At the GGA-PBEsol level, WN (P63mc, hexagonal) (remark: without LO-TO splitting) shows a highest phonon wavenumber at q = 0 (without LO–TO splitting) of 730 cm^-1.
At the GGA-PBEsol level, Al10WNb (P312, trigonal) (biaxial ε∥ = -1.5%, (0001) plane) (remark: doubtful) shows a density of states N(E) averaged over approximately EF ± 0.4 eV of 0.299 states/eV per atom.
According to rev-vdW-DF2, SnHfS2Se2 (P3m1, trigonal) (biaxial ε∥ = +1%, (0001) plane) has a unit-cell parameter a of 3.751 Å, a c of 12.05 Å, a density of 5.872 g/cm³, an average nearest-neighbor distance of 2.644 Å, a minimum first-shell coordination distance d_min of Se of 2.675 Å and a longest Se bond length in the first coordination shell of 2.678 Å.
According to GW (G0W0 from PBE), tetragonal AlNaH4 (biaxial ε∥ = -3%, (001) plane) has a calculated smallest direct gap of 7.053 eV.